Relaxed structures from a DFT study of Ti on Ge's site at the 30° Shockley partial in Ge (Fd-3m)

They can include metastable forms and reference structures, such as a clean host or a free molecule. Learned potentials proposed many of the starting structures, and made any amorphous part.

The defect in the dipole's cell (Ge575Ti, charge -2, net moment 1.7 μB), relaxed in r2SCAN:
576
Lattice="21.4749 -19.7064 0.976 20.3655 19.7064 -0.8394 0 0 16.0607" pbc="T T T"
Ge 12.511 9.422 -0.334
Ge 28.774 10.25 -0.275
Ge 17.225 6.144 -0.156
Ge 26.501 6.957 -0.176
Ge 26.475 9.407 -0.193
Ge 14.851 10.237 -0.214
Ge 14.873 12.708 -0.199
Ge 17.283 3.686 -0.082
Ge 24.259 3.682 -0.06
Ge 24.194 6.136 -0.126
Ge 19.547 6.959 -0.126
Ge 19.525 9.417 -0.146
Ge 21.846 10.234 -0.141
Ge 21.852 12.692 -0.116
Ge 17.213 13.518 -0.128
Ge 24.167 13.513 -0.143
Ge 17.272 15.981 -0.055
Ge 24.204 15.97 -0.078
Ge 21.955 2.86 -0.037
Ge 19.613 16.807 -0.027
Ge 19.758 -0.414 0.099
Ge 15.2 0.404 0.085
Ge 22.059 0.405 0.084
Ge 29.256 0.44 0.126
Ge 19.895 -2.869 0.199
Ge 12.935 -0.431 0.165
Ge 12.971 -2.901 0.293
Ge 26.922 -2.842 0.291
Ge 29.326 -6.954 0.43
Ge 10.747 -6.302 0.46
Ge 31.653 -6.095 0.532
Ge 10.741 -3.896 0.46
Ge 31.669 -3.607 0.491
Ge 8.411 -7.026 0.585
Ge 6.14 -2.895 0.701
Ge 34.05 -2.863 0.773
Ge 6.198 -0.41 0.872
Ge 34.013 -0.402 0.982
Ge 3.94 0.427 0.969
Ge 41.269 -0.427 1.112
Ge 38.977 0.417 1.152
Ge 4.226 2.885 1.19
Ge 6.595 3.685 1.271
Ge 6.644 6.152 1.364
Ge 34.525 3.782 1.453
Ge 34.589 6.217 1.518
Ge 32.248 2.88 1.58
Ge 8.994 6.939 1.58
Ge 11.343 10.271 1.646
Ge 29.965 6.999 1.682
Ge 29.946 9.44 1.701
Ge 9.598 -0.652 1.796
Ge 11.436 2.808 1.757
Ge 13.755 3.669 1.843
Ge 13.711 6.134 1.752
Ge 27.675 6.14 1.816
Ge 16.04 6.959 1.834
Ge 16.027 9.423 1.807
Ge 25.316 10.225 1.823
Ge 25.314 12.675 1.844
Ge 18.465 2.862 1.949
Ge 25.441 2.863 1.945
Ge 27.741 3.685 1.884
Ge 20.717 6.136 1.891
Ge 23.03 6.953 1.881
Ge 23.004 9.408 1.862
Ge 18.357 10.237 1.857
Ge 18.371 12.7 1.882
Ge 20.698 13.517 1.9
Ge 25.583 0.406 2.045
Ge 20.778 3.679 1.956
Ge 20.749 15.977 1.971
Ge 23.072 16.805 1.953
Ge 16.293 -0.42 2.143
Ge 23.277 -0.415 2.076
Ge 11.748 0.383 2.145
Ge 18.594 0.408 2.103
Ge 18.749 -16.815 2.175
Ge 21.075 -15.987 2.16
Ge 21.133 -13.526 2.24
Ge 21.079 -3.686 2.214
Ge 16.424 -2.876 2.231
Ge 23.393 -2.869 2.223
Ge 30.578 -0.235 2.222
Ge 16.525 -12.677 2.29
Ge 23.46 -12.706 2.257
Ge 16.53 -10.229 2.325
Ge 23.484 -10.242 2.292
Ge 18.839 -9.412 2.286
Ge 25.814 -9.423 2.342
Ge 18.819 -6.959 2.278
Ge 25.816 -6.954 2.327
Ge 14.174 -6.166 2.348
Ge 21.132 -6.141 2.269
Ge 14.131 -3.712 2.297
Ge 28.142 -3.639 2.33
Ge 28.146 -6.116 2.409
Ge 9.581 -3.009 2.434
Ge 30.462 -2.725 2.428
Ge 30.49 -10.282 2.511
Ge 11.896 -9.462 2.454
Ge 11.883 -7.023 2.479
Ge 32.83 -6.95 2.576
Ge 7.255 -6.218 2.611
Ge 7.277 -3.779 2.653
Ge 35.174 -6.148 2.766
Ge 35.201 -3.673 2.822
Ge 7.571 0.376 2.796
Ge 37.569 -2.901 2.93
Ti 32.908 0.828 2.851
Ge 2.825 -0.428 2.97
Ge 0.54 0.417 3.025
Ge 37.777 -0.432 3.126
Ge 35.493 0.42 3.171
Ge 7.797 2.825 3.259
Ge 35.65 2.92 3.433
Ge 31.141 3.791 3.643
Ge 10.174 6.077 3.624
Ge 33.421 6.999 3.552
Ge 10.169 3.582 3.691
Ge 31.102 6.219 3.682
Ge 12.509 6.938 3.732
Ge 12.512 9.422 3.681
Ge 28.789 10.236 3.733
Ge 26.512 6.961 3.83
Ge 26.481 9.412 3.819
Ge 14.847 10.248 3.798
Ge 14.862 12.723 3.813
Ge 14.954 2.853 3.895
Ge 28.891 2.856 3.897
Ge 17.277 3.677 3.935
Ge 24.265 3.679 3.945
Ge 17.22 6.138 3.859
Ge 24.205 6.135 3.885
Ge 19.543 6.955 3.889
Ge 19.525 9.415 3.867
Ge 21.846 10.233 3.872
Ge 21.859 12.693 3.894
Ge 17.204 13.525 3.888
Ge 24.178 13.513 3.868
Ge 24.225 15.972 3.93
Ge 28.977 0.38 4.012
Ge 21.961 2.86 3.973
Ge 17.253 15.989 3.963
Ge 19.593 16.81 3.988
Ge 19.805 -0.414 4.098
Ge 26.684 -0.408 4.1
Ge 15.078 0.401 4.131
Ge 22.105 0.405 4.078
Ge 22.211 -16.818 4.157
Ge 17.61 -15.979 4.209
Ge 24.551 -15.989 4.182
Ge 17.599 -3.696 4.237
Ge 19.902 -2.87 4.21
Ge 12.77 -0.458 4.241
Ge 17.657 -13.52 4.281
Ge 24.615 -13.527 4.267
Ge 19.976 -12.703 4.257
Ge 26.955 -12.716 4.336
Ge 19.99 -10.244 4.29
Ge 15.363 -9.426 4.345
Ge 22.311 -9.427 4.296
Ge 15.346 -6.976 4.342
Ge 22.296 -6.968 4.285
Ge 24.618 -6.153 4.316
Ge 17.651 -6.15 4.288
Ge 24.573 -3.695 4.252
Ge 12.974 -2.904 4.314
Ge 26.886 -2.861 4.29
Ge 13.065 -10.275 4.428
Ge 26.984 -10.246 4.363
Ge 29.334 -6.947 4.443
Ge 29.323 -9.43 4.489
Ge 10.7 -6.173 4.484
Ge 10.684 -3.71 4.492
Ge 31.667 -3.599 4.478
Ge 8.407 -7.024 4.599
Ge 31.67 -6.09 4.553
Ge 6.184 -2.926 4.704
Ge 6.396 -0.46 4.817
Ge 34.049 -2.851 4.854
Ge 4.094 0.407 4.931
Ge 41.181 -0.42 5.135
Ge 38.878 0.421 5.198
Ge 4.249 2.876 5.191
Ge 34.353 -0.416 5.253
Ge 32.12 0.557 5.27
Ge 6.61 3.678 5.266
Ge 6.654 6.148 5.367
Ge 34.555 3.775 5.488
Ge 34.571 6.212 5.545
Ge 32.263 2.965 5.649
Ge 9 6.939 5.59
Ge 29.961 6.998 5.721
Ge 29.944 9.439 5.73
Ge 11.344 10.27 5.662
Ge 11.406 2.791 5.787
Ge 13.701 6.122 5.772
Ge 27.666 6.149 5.837
Ge 16.033 6.952 5.848
Ge 16.025 9.419 5.816
Ge 25.315 10.221 5.837
Ge 13.739 3.651 5.864
Ge 27.714 3.696 5.882
Ge 20.72 6.135 5.902
Ge 23.033 6.951 5.89
Ge 23.004 9.406 5.874
Ge 18.356 10.234 5.869
Ge 18.375 12.697 5.888
Ge 25.309 12.67 5.863
Ge 20.703 13.518 5.908
Ge 18.471 2.861 5.96
Ge 25.421 2.863 5.967
Ge 20.782 3.678 5.967
Ge 20.756 15.978 5.973
Ge 23.081 16.808 5.955
Ge 16.33 -0.422 6.108
Ge 23.237 -0.418 6.123
Ge 30.1 -0.429 6.098
Ge 18.622 0.407 6.084
Ge 25.529 0.407 6.098
Ge 18.731 -16.815 6.198
Ge 21.062 -15.989 6.178
Ge 21.071 -3.691 6.232
Ge 16.429 -2.878 6.237
Ge 23.382 -2.873 6.239
Ge 21.123 -13.529 6.256
Ge 16.516 -12.689 6.309
Ge 23.451 -12.707 6.275
Ge 16.521 -10.238 6.342
Ge 23.475 -10.246 6.307
Ge 18.833 -9.42 6.305
Ge 18.812 -6.965 6.299
Ge 25.798 -6.971 6.341
Ge 21.125 -6.148 6.287
Ge 14.137 -3.716 6.317
Ge 28.084 -3.684 6.341
Ge 11.582 0.358 6.268
Ge 11.894 -9.467 6.438
Ge 25.805 -9.434 6.359
Ge 11.886 -7.03 6.441
Ge 14.178 -6.169 6.355
Ge 28.127 -6.149 6.422
Ge 30.414 -2.849 6.434
Ge 30.492 -10.282 6.525
Ge 32.834 -6.951 6.597
Ge 7.248 -6.224 6.63
Ge 9.55 -2.998 6.583
Ge 7.255 -3.787 6.7
Ge 35.178 -6.154 6.797
Ge 35.218 -3.68 6.876
Ge 2.879 -0.423 6.914
Ge 7.393 0.414 6.916
Ge 37.579 -2.885 6.962
Ge 0.586 0.416 6.977
Ge 37.73 -0.415 7.215
Ge 9.531 -0.646 7.256
Ge 35.435 0.469 7.32
Ge 7.763 2.847 7.291
Ge 35.651 2.93 7.47
Ge 10.166 6.082 7.642
Ge 33.419 7.017 7.579
Ge 10.151 3.589 7.713
Ge 31.139 3.731 7.713
Ge 31.121 6.184 7.71
Ge 12.505 6.937 7.748
Ge 12.514 9.42 7.696
Ge 28.774 10.248 7.744
Ge 26.499 6.96 7.848
Ge 26.474 9.409 7.836
Ge 14.854 10.236 7.813
Ge 14.88 12.707 7.827
Ge 14.97 2.852 7.906
Ge 28.86 2.893 7.903
Ge 17.285 3.683 7.946
Ge 17.228 6.14 7.87
Ge 24.193 6.137 7.903
Ge 19.549 6.957 7.901
Ge 19.527 9.416 7.88
Ge 21.847 10.233 7.885
Ge 21.853 12.692 7.909
Ge 17.22 13.518 7.899
Ge 24.168 13.512 7.883
Ge 24.205 15.97 7.946
Ge 21.949 2.859 7.992
Ge 24.252 3.682 7.965
Ge 17.281 15.98 7.971
Ge 19.621 16.808 8
Ge 19.755 -0.417 8.129
Ge 26.709 -0.415 8.12
Ge 15.205 0.404 8.115
Ge 22.055 0.403 8.112
Ge 28.99 0.442 8.081
Ge 22.223 -16.819 8.161
Ge 17.61 -15.979 8.236
Ge 24.563 -15.993 8.184
Ge 19.894 -2.872 8.229
Ge 12.939 -0.431 8.195
Ge 17.655 -13.521 8.303
Ge 24.62 -13.531 8.274
Ge 19.974 -12.703 8.275
Ge 26.962 -12.726 8.346
Ge 19.991 -10.245 8.307
Ge 22.311 -9.427 8.313
Ge 22.296 -6.968 8.302
Ge 24.618 -6.152 8.333
Ge 17.64 -6.149 8.306
Ge 17.59 -3.692 8.255
Ge 24.564 -3.692 8.269
Ge 12.972 -2.901 8.322
Ge 26.883 -2.869 8.314
Ge 26.985 -10.254 8.377
Ge 13.046 -10.243 8.446
Ge 15.358 -9.428 8.363
Ge 15.334 -6.978 8.36
Ge 29.322 -9.436 8.505
Ge 29.326 -6.953 8.46
Ge 10.747 -6.302 8.489
Ge 10.742 -3.896 8.49
Ge 31.661 -3.605 8.516
Ge 8.41 -7.026 8.61
Ge 31.663 -6.098 8.569
Ge 6.14 -2.894 8.725
Ge 34.035 -2.831 8.886
Ge 6.198 -0.409 8.891
Ge 3.941 0.428 8.985
Ge 41.296 -0.427 9.122
Ge 39.014 0.417 9.172
Ge 4.227 2.885 9.216
Ge 34.245 -0.375 9.333
Ge 6.596 3.685 9.3
Ge 6.645 6.152 9.393
Ge 34.555 3.773 9.523
Ge 34.577 6.211 9.564
Ge 8.995 6.938 9.61
Ge 32.25 3.002 9.749
Ge 29.949 7.027 9.714
Ge 29.938 9.461 9.731
Ge 11.347 10.266 9.676
Ge 9.595 -0.651 9.824
Ge 11.436 2.807 9.787
Ge 13.713 6.132 9.782
Ge 16.033 9.414 9.83
Ge 13.756 3.667 9.873
Ge 27.711 3.703 9.918
Ge 20.716 6.136 9.921
Ge 27.663 6.157 9.851
Ge 16.043 6.952 9.86
Ge 23.03 6.953 9.911
Ge 23.003 9.409 9.892
Ge 18.361 10.234 9.884
Ge 25.315 10.227 9.853
Ge 18.378 12.695 9.907
Ge 25.313 12.677 9.873
Ge 20.704 13.515 9.927
Ge 18.465 2.862 9.981
Ge 25.418 2.867 9.98
Ge 20.777 3.679 9.988
Ge 20.758 15.974 9.997
Ge 23.079 16.805 9.98
Ge 23.241 -0.417 10.126
Ge 30.082 -0.394 10.125
Ge 18.599 0.408 10.139
Ge 25.532 0.41 10.107
Ge 18.764 -16.818 10.208
Ge 21.083 -15.986 10.188
Ge 21.071 -3.69 10.248
Ge 16.296 -0.419 10.176
Ge 11.747 0.382 10.174
Ge 21.135 -13.527 10.268
Ge 16.52 -12.686 10.33
Ge 23.461 -12.709 10.287
Ge 23.479 -10.247 10.322
Ge 18.834 -9.419 10.319
Ge 18.813 -6.965 10.311
Ge 21.126 -6.147 10.302
Ge 14.132 -3.71 10.327
Ge 16.426 -2.875 10.262
Ge 23.382 -2.873 10.258
Ge 16.523 -10.237 10.359
Ge 25.808 -9.433 10.373
Ge 25.799 -6.969 10.357
Ge 14.174 -6.164 10.379
Ge 28.127 -6.146 10.441
Ge 28.084 -3.681 10.364
Ge 32.239 0.645 10.395
Ge 30.492 -10.282 10.542
Ge 11.893 -9.456 10.487
Ge 11.882 -7.018 10.511
Ge 9.58 -3.007 10.462
Ge 30.405 -2.825 10.454
Ge 32.843 -6.955 10.608
Ge 7.253 -6.214 10.636
Ge 7.274 -3.776 10.68
Ge 35.192 -6.165 10.799
Ge 7.564 0.375 10.824
Ge 35.24 -3.696 10.871
Ge 37.609 -2.896 10.962
Ge 2.843 -0.429 10.99
Ge 0.566 0.417 11.042
Ge 37.898 -0.436 11.168
Ge 35.642 0.403 11.24
Ge 7.796 2.823 11.289
Ge 35.698 2.885 11.466
Ge 33.428 7.013 11.596
Ge 10.168 3.579 11.721
Ge 31.104 3.887 11.725
Ge 10.173 6.075 11.654
Ge 31.091 6.295 11.724
Ge 12.514 9.417 11.712
Ge 12.509 6.933 11.761
Ge 14.855 10.227 11.823
Ge 28.781 10.254 11.764
Ge 14.88 12.693 11.836
Ge 14.954 2.854 11.926
Ge 28.876 2.891 11.922
Ge 17.22 6.138 11.89
Ge 24.201 6.139 11.92
Ge 19.543 6.956 11.92
Ge 26.506 6.967 11.869
Ge 19.526 9.416 11.898
Ge 26.477 9.419 11.852
Ge 21.846 10.234 11.903
Ge 21.859 12.694 11.926
Ge 17.216 13.512 11.916
Ge 24.178 13.514 11.9
Ge 21.957 2.862 12.009
Ge 17.277 3.678 11.967
Ge 24.259 3.683 11.986
Ge 17.277 15.972 11.99
Ge 24.225 15.973 11.962
Ge 19.612 16.805 12.017
Ge 19.805 -0.412 12.143
Ge 22.105 0.408 12.136
Ge 28.93 0.422 12.118
Ge 22.22 -16.818 12.185
Ge 17.633 -15.981 12.24
Ge 24.557 -15.988 12.211
Ge 19.902 -2.868 12.246
Ge 26.66 -0.409 12.154
Ge 15.077 0.402 12.162
Ge 17.669 -13.523 12.315
Ge 24.618 -13.527 12.297
Ge 19.984 -12.701 12.287
Ge 19.994 -10.242 12.322
Ge 22.313 -9.425 12.327
Ge 22.296 -6.966 12.318
Ge 24.618 -6.151 12.349
Ge 17.653 -6.147 12.321
Ge 17.599 -3.693 12.27
Ge 24.568 -3.692 12.288
Ge 12.973 -2.902 12.345
Ge 26.884 -2.861 12.338
Ge 12.768 -0.456 12.271
Ge 26.958 -12.715 12.367
Ge 26.986 -10.245 12.394
Ge 15.366 -9.419 12.377
Ge 15.347 -6.97 12.373
Ge 13.067 -10.262 12.461
Ge 29.325 -9.431 12.52
Ge 29.337 -6.947 12.475
Ge 10.697 -6.167 12.514
Ge 10.682 -3.705 12.521
Ge 31.69 -3.598 12.52
Ge 8.402 -7.01 12.629
Ge 31.675 -6.092 12.575
Ge 6.184 -2.926 12.736
Ge 34.087 -2.855 12.878
Ge 6.394 -0.46 12.851
Ge 4.09 0.406 12.967
Ge 32.335 0.633 12.971
Ge 34.492 -0.42 13.229
Ge 41.251 -0.428 13.167
Ge 38.979 0.415 13.223
Ge 4.248 2.876 13.224
Ge 6.609 3.676 13.297
Ge 6.654 6.147 13.399
Ge 34.595 3.769 13.506
Ge 32.298 2.996 13.627
Ge 34.594 6.209 13.574
Ge 9 6.937 13.62
Ge 11.344 10.268 13.689
Ge 11.404 2.791 13.818
Ge 13.701 6.122 13.803
Ge 29.948 7.039 13.761
Ge 29.938 9.469 13.761
Ge 13.738 3.651 13.895
Ge 27.719 3.697 13.933
Ge 20.718 6.138 13.935
Ge 27.667 6.153 13.871
Ge 16.033 6.95 13.881
Ge 23.03 6.954 13.925
Ge 16.026 9.416 13.851
Ge 23.002 9.408 13.908
Ge 18.357 10.233 13.902
Ge 25.313 10.223 13.872
Ge 18.376 12.695 13.925
Ge 25.308 12.672 13.897
Ge 20.704 13.516 13.942
Ge 18.47 2.864 13.994
Ge 25.428 2.865 14.002
Ge 20.78 3.682 14.003
Ge 20.758 15.976 14.01
Ge 23.084 16.808 13.991
Ge 16.326 -0.42 14.141
Ge 30.307 -0.342 14.051
Ge 18.616 0.41 14.121
Ge 18.757 -16.818 14.229
Ge 21.078 -15.984 14.208
Ge 23.269 -0.411 14.176
Ge 25.577 0.412 14.181
Ge 21.134 -13.524 14.287
Ge 16.531 -12.68 14.337
Ge 23.459 -12.701 14.305
Ge 23.483 -10.239 14.338
Ge 18.839 -9.414 14.336
Ge 18.817 -6.96 14.33
Ge 21.13 -6.142 14.32
Ge 14.137 -3.712 14.348
Ge 21.078 -3.685 14.266
Ge 16.428 -2.875 14.268
Ge 23.391 -2.867 14.279
Ge 11.579 0.358 14.299
Ge 16.529 -10.231 14.373
Ge 25.814 -9.423 14.39
Ge 25.812 -6.955 14.371
Ge 14.179 -6.164 14.386
Ge 28.121 -3.653 14.377
Ge 11.894 -9.455 14.469
Ge 11.886 -7.021 14.47
Ge 28.144 -6.127 14.452
Ge 30.456 -2.795 14.458
Ge 30.492 -10.284 14.556
Ge 32.835 -6.953 14.626
Ge 9.548 -2.997 14.615
Ge 7.246 -6.221 14.666
Ge 7.253 -3.786 14.734
Ge 35.191 -6.189 14.807
Ge 35.242 -3.734 14.877
Ge 37.594 -2.903 14.977
Ge 2.885 -0.424 14.962
Ge 0.594 0.414 15.031
Ge 7.389 0.412 14.952
Ge 37.808 -0.436 15.201
Ge 9.528 -0.645 15.29
Ge 35.533 0.409 15.311
Ge 7.761 2.846 15.324
Ge 35.666 2.886 15.493
Ge 33.434 7.028 15.599
Ge 10.15 3.589 15.744
Ge 31.154 3.759 15.692
Ge 10.165 6.082 15.674
Ge 31.136 6.201 15.712
Ge 12.503 6.938 15.779
Ge 14.968 2.853 15.937
Ge 28.9 2.871 15.926
Ge 22.225 -16.819 16.197
Ge 24.564 -15.992 16.218
Ge 26.889 -0.381 16.161
Ge 17.608 -15.983 16.255
Ge 17.663 -13.523 16.33
Ge 24.621 -13.53 16.306
Ge 19.98 -12.7 16.303
Ge 19.998 -10.24 16.337
Ge 22.318 -9.418 16.343
Ge 22.31 -6.957 16.332
Ge 17.643 -6.144 16.336
Ge 17.592 -3.689 16.285
Ge 24.596 -3.673 16.3
Ge 26.961 -12.725 16.377
Ge 26.985 -10.253 16.407
Ge 15.363 -9.421 16.391
Ge 15.337 -6.972 16.39
Ge 24.635 -6.136 16.364
Ge 13.053 -10.236 16.47
Ge 29.32 -9.436 16.534
